Computed values

formula & case & functional & remark & core-level Mo 3d5/2 binding energy (from the Fermi level, calibrated to one measured line) [eV] & core-level Mo 3d5/2 binding-energy shift (relative to the substrate's own line) [eV] \\
\hline
clean (110) surface of molybdenum & surface Mo atom (bonded to 10 Mo, and to F and N of the adsorbate; 0.1 Å above the adsorbate-free surface's top heavy atom) beside reacted NF3 (split into N (on Mo) and 3 × F (on Mo)), coverage 0.89 × 10¹⁴ cm⁻² & PBEsol ΔSCF on r²SCAN+rVV10 geometries & its lab check passed, but had no case like this; other products may be lower & 227.98 & 0.08 \\